fluorine substituting for oxygen in amorphous InGaZnO4 generated with a cooling rate of 3 K/ps, where the removed O had bonds to Zn (2.02 and 2.10 Å) and In (2.07 and 2.12 Å) by r²SCAN (remark: a learned potential made the glass; not checked against measurements; one site in one model; in a larger cell the conduction band may take its electrons; the ion has left its site, so it's more like an interstitial near a neutral vacancy) → charge-state transition level (+1/-1) under the CBM -0.92 eV
O-site vacancy in 1:2 In:Zn amorphous oxide (cation atomic ratio), site-averaged by r²SCAN (remark: a learned potential made the glass; not checked against measurements; the RPA puts such levels lower in energy; leaves out sites that trap nothing, so probably too deep for the whole film; some of its traps are shallow in r2SCAN, and may ionise in a larger cell) → charge-state transition level (+2/0) under the CBM -0.46 eV, energy separation EC − ET for the +2/0 transition, each charge state having made any downhill hop -0.68 eV, Ec − Et(+2/0), both charges kept at one site -0.30 eV
F_O in amorphous Ga-Zn oxide (Ga:Zn = 5:1), on a threefold-coordinated O site with Ga (1.81, 1.84 Å) and Zn (2.08 Å) neighbors in the pristine host by DD-PBE0 (remark: a learned potential made the glass; not checked against measurements; one site in one model) → charge-state transition level (+1/-1) under the CBM 0.44 eV
O interstitial in amorphous In-Ga-Zn-O (In:Ga:Zn = 3:1:2), site hosting a peroxide anion at net defect charge 0, cation–O distances 1.86 Å (Ga) and 2.27 Å (In) for one atom, 2.02 Å (Zn) and 2.32 Å (In) for the other by HSE06 (relaxed in HSE06) (remark: a learned potential made the glass; not checked against measurements, and a related check on crystals missed; one site in one model) → charge-state transition level (0/-1) under the CBM 0.05 eV, charge-state transition level (-1/-2) under the CBM 0.97 eV, charge-state transition level (0/-2) referenced to the VBM 1.87 eV, charge-state transition level (0/-1) referenced to the VBM 2.33 eV, charge-state transition level (-1/-2) referenced to the VBM 1.41 eV
oxygen vacancy in amorphous indium–gallium–zinc oxide (In:Ga:Zn atomic ratio 1:2:1), N = 171 atoms, sample 6 by DD-PBE0 (remark: a learned potential made the glass; not checked against measurements) → depth of the thermodynamic transition level ε(+2/0) below the CBM, using the most stable site for each charge 0.35 eV
N on O's site in amorphous In-Ga-Zn oxide (In:Ga:Zn = 10:1:1), mean over 3 sites with 3 In around the replaced O by HSE (remark: a learned potential made the glass; not checked against measurements, and a related check on crystals missed; the RPA puts such levels lower in energy) → charge-state transition level (+1/-1) under the CBM 0.33 eV
N_O in amorphous In-Zn oxide (In:Zn = 2:1), on a fourfold-coordinated O site with In (2.09, 2.22, 2.25 Å) and Zn (2.47 Å) neighbors in the pristine host by HSE (remark: a learned potential made the glass; not checked against measurements, and a related check on crystals missed; a single hole may be bound too weakly; one site in one model; includes a lasting rearrangement of the glass) → charge-state transition level (0/-1) under the CBM 0.96 eV, charge-state transition level (0/-1) referenced to the VBM 0.92 eV
H-occupied O vacancy in amorphous In-Zn oxide with In:Zn = 1:3, site-averaged by HSE (remark: a learned potential made the glass; not checked against measurements; the RPA puts such levels lower in energy; some of its traps are shallow in r2SCAN, and may ionise in a larger cell) → charge-state transition level (+1/-1) under the CBM -1.03 eV, energy separation EC − ET for the +1/-1 transition, each charge state having made any downhill hop -1.09 eV
N_O in amorphous In-Zn oxide (In:Zn = 5:1), first shell of the O site before the defect is introduced: Zn at 1.90 Å, In at 2.09 and 2.22 Å by DD-PBE0 (remark: a learned potential made the glass; not checked against measurements, and a related check on crystals missed; one site in one model) → charge-state transition level (+1/-1) under the CBM 0.01 eV, charge-state transition level (+1/-1) referenced to the VBM 2.65 eV
H interstitial in amorphous In-Ga-Zn-O (In:Ga:Zn = 1:1:2), N = 162 atoms, sample 6 by r²SCAN (remark: a learned potential made the glass; not checked against measurements; the RPA puts such levels lower in energy) → charge transition level ε(+1/-1) below the CBM using the lowest-energy site of each charge state (-1 state restricted to the hydride) -0.95 eV, depth of the thermodynamic transition level ε(+1/-1) below the CBM, using the most stable site for each charge -0.76 eV
O interstitial in amorphous In-Ga-Zn-O (In:Ga:Zn = 3:1:1), O_a–O_b peroxo species when q = 0, r(O_a–In) = 2.19, 2.24 Å, r(O_b–Zn) = 2.05 Å, r(O_b–In) = 2.21, 2.22 Å by HSE06 (relaxed in HSE06) (remark: a learned potential made the glass; not checked against measurements, and a related check on crystals missed; one site in one model) → charge-state transition level (0/-1) under the CBM 0.37 eV, charge-state transition level (-1/-2) under the CBM 0.96 eV, charge-state transition level (0/-2) referenced to the VBM 1.66 eV, charge-state transition level (0/-1) referenced to the VBM 1.96 eV, charge-state transition level (-1/-2) referenced to the VBM 1.37 eV
interstitial O in amorphous In-Ga-Zn oxide (In:Ga:Zn = 1:1:4), at a site where it rests at charge 0 as a peroxide ion, with O bonded to Zn at 2.02 Å, Zn at 2.06 Å, In at 2.62 Å, and O bonded to Zn at 2.03 Å, Zn at 2.05 Å, Zn at 2.10 Å by r²SCAN (remark: a learned potential made the glass; not checked against measurements, and a related check on crystals missed; the RPA puts such levels lower in energy; one site in one model) → charge-state transition level (0/-2) under the CBM 0.56 eV
O interstitial in amorphous In-Ga-Zn-O (In:Ga:Zn = 2:3:1), at a site where it relaxes in charge state 0 to a peroxide ion, with O–In bonds of 2.11 and 2.17 Å on one O and 2.12 and 2.12 Å on the other by r²SCAN (remark: a learned potential made the glass; not checked against measurements, and a related check on crystals missed; a single hole may be bound too weakly; one site in one model; a lower form of another sort isn't counted) → charge-state transition level (0/-1) under the CBM 0.95 eV, charge-state transition level (-1/-2) under the CBM 1.33 eV, charge-state transition level (0/-1) referenced to the VBM 0.45 eV, charge-state transition level (-1/-2) referenced to the VBM 0.06 eV
H interstitial in amorphous In-Ga-Zn-O (In:Ga:Zn = 1:3:6), N = 154 atoms, sample 7 by r²SCAN (remark: a learned potential made the glass; not checked against measurements; the RPA puts such levels lower in energy) → charge transition level ε(+1/-1) below the CBM using the lowest-energy site of each charge state (-1 state restricted to the hydride) -0.58 eV, depth of the thermodynamic transition level ε(+1/-1) below the CBM, using the most stable site for each charge -0.47 eV
N_O in amorphous In-Ga oxide (In:Ga = 3:1), at an O position whose bonds measured 1.89 and 1.98 Å to Ga and 2.15 and 2.45 Å to In before the defect was created by HSE06 (relaxed in HSE06) (remark: a learned potential made the glass; not checked against measurements, and a related check on crystals missed; one site in one model) → charge-state transition level (+1/0) under the CBM -0.06 eV, charge-state transition level (0/-1) under the CBM 0.74 eV, charge-state transition level (+1/-1) referenced to the VBM 1.99 eV, charge-state transition level (+1/0) referenced to the VBM 2.40 eV, charge-state transition level (0/-1) referenced to the VBM 1.59 eV
self-trapped holes (a peroxide at charge +2) in amorphous In-Ga oxide (In:Ga = 1:1), on atoms within a few Å of an O site at the top of the valence band, originally bonded to Ga at 1.88 Å, In at 2.06 Å, In at 2.08 Å by HSE (remark: a learned potential made the glass; not checked against measurements, and a related check on crystals missed; a single hole may be bound too weakly; one site in one model) → charge-state transition level (+2/+1) under the CBM 1.64 eV, charge-state transition level (+1/0) under the CBM 1.73 eV, charge-state transition level (+2/+1) referenced to the VBM 0.91 eV, charge-state transition level (+1/0) referenced to the VBM 0.83 eV
interstitial O in amorphous Ga-Zn-O with an Ga/Zn atomic ratio of 2/1, at a site where it rests at charge 0 as a peroxide ion, with O bonded to Zn at 1.94 Å, Ga at 2.20 Å, and O bonded to Ga at 1.90 Å, Zn at 2.00 Å by r²SCAN (remark: a learned potential made the glass; not checked against measurements, and a related check on crystals missed; a single hole may be bound too weakly; one site in one model) → charge-state transition level (0/-1) under the CBM 0.80 eV, charge-state transition level (-1/-2) under the CBM 1.32 eV, charge-state transition level (0/-1) referenced to the VBM 1.24 eV, charge-state transition level (-1/-2) referenced to the VBM 0.72 eV
F_O in amorphous In-Ga oxide (In:Ga = 1:2), O site originally coordinated by four Ga atoms at 1.88, 1.94, 2.03 and 2.07 Å by HSE (remark: a learned potential made the glass; not checked against measurements; one site in one model; includes a lasting rearrangement of the glass) → charge-state transition level (+1/-1) under the CBM -0.57 eV
N on O's site in amorphous In-Ga-Zn oxide (In:Ga:Zn = 5:1:3), at an O site originally bonded to Zn at 1.99 Å, In at 2.05 Å, In at 2.09 Å by HSE06 (relaxed in HSE06) (remark: a learned potential made the glass; not checked against measurements, and a related check on crystals missed; the RPA puts such levels lower in energy; one site in one model) → charge-state transition level (+1/-1) under the CBM 0.53 eV
F_O in amorphous In-Ga oxide (In:Ga = 2:1), O site originally coordinated by four In atoms at 2.12, 2.15, 2.24 and 2.26 Å by HSE (remark: a learned potential made the glass; not checked against measurements; one site in one model) → charge-state transition level (+1/-1) under the CBM -1.04 eV
O2_i molecule in a-In-Ga-Zn-O at an In:Ga:Zn atomic ratio of 2:1:3, average over sites adjacent to voids by HSE06 (relaxed in HSE06) (remark: a learned potential made the glass; not checked against measurements, and a related check on crystals missed) → charge-state transition level (0/-2) under the CBM 0.71 eV, charge-state transition level (0/-1) under the CBM 0.77 eV, charge-state transition level (-1/-2) under the CBM 0.64 eV
B adatom on a freestanding h-BN monolayer by HSE (remark: the conduction band edge is a weakly bound state; such values missed their lab check) → charge-state transition level (+1/0) under the CBM 3.69 eV, charge-state transition level (0/-1) under the CBM 1.31 eV
O interstitial in amorphous In-Ga-Zn-O (In:Ga:Zn = 1:3:2), at a site where it rests at charge 0 as a peroxide ion, with O bonded to Zn at 2.06 Å, In at 2.16 Å, Zn at 2.17 Å, and O bonded to Zn at 1.94 Å, Zn at 1.99 Å by HISS (remark: a learned potential made the glass; not checked against measurements, and a related check on crystals missed; one site in one model) → charge-state transition level (0/-2) under the CBM 1.69 eV, charge-state transition level (0/-2) referenced to the VBM 1.99 eV
N on O's site in amorphous In-Ga-Zn oxide (In:Ga:Zn = 3:2:1), at an O site originally bonded to Ga at 1.89 Å, Zn at 1.94 Å, In at 2.18 Å, In at 2.49 Å by HSE06 (relaxed in HSE06) (remark: a learned potential made the glass; not checked against measurements, and a related check on crystals missed; one site in one model) → charge-state transition level (+1/0) under the CBM 1.00 eV, charge-state transition level (0/-1) under the CBM 0.99 eV, charge-state transition level (+1/-1) referenced to the VBM 1.60 eV, charge-state transition level (+1/0) referenced to the VBM 1.60 eV, charge-state transition level (0/-1) referenced to the VBM 1.60 eV
N_O in amorphous In-Ga oxide (In:Ga = 1:5), on a threefold-coordinated O site with Ga (1.87, 1.94 Å) and In (2.16 Å) neighbors in the pristine host by r²SCAN (remark: a learned potential made the glass; not checked against measurements, and a related check on crystals missed; a single hole may be bound too weakly; one site in one model) → charge-state transition level (0/-1) under the CBM 1.28 eV, charge-state transition level (0/-1) referenced to the VBM 0.76 eV
interstitial H in amorphous Ga-Zn-O with an Ga/Zn atomic ratio of 1/1, N = 162 atoms, sample 6 by HSE (remark: a learned potential made the glass; not checked against measurements; the RPA puts such levels lower in energy) → charge transition level ε(+1/-1) below the CBM using the lowest-energy site of each charge state (-1 state restricted to the hydride) -0.43 eV, depth of the thermodynamic transition level ε(+1/-1) below the CBM, using the most stable site for each charge -0.31 eV
missing oxygen atom in the amorphous Ga2O3 network, N = 180 atoms, sample 1 by DD-PBE0 (remark: a learned potential made the glass; not checked against measurements) → depth of the thermodynamic transition level ε(+2/0) below the CBM, using the most stable site for each charge 0.79 eV
N occupying the oxygen site in a-In2O3, O site originally coordinated by three In atoms at 2.07, 2.08 and 2.14 Å by HISS (remark: a learned potential made the glass; not checked against measurements, and a related check on crystals missed; one site in one model) → charge-state transition level (+1/-1) under the CBM 0.68 eV, charge-state transition level (+1/-1) referenced to the VBM 2.28 eV
O interstitial in amorphous In-Ga-Zn-O (In:Ga:Zn = 1:4:1), where the defect of charge 0 is a peroxide species, first O coordinated to Ga at 1.92 and 1.95 Å, second to Zn at 2.07 Å and In at 2.25 Å by r²SCAN (remark: a learned potential made the glass; not checked against measurements, and a related check on crystals missed; the RPA puts such levels lower in energy; one site in one model) → charge-state transition level (0/-2) under the CBM 1.19 eV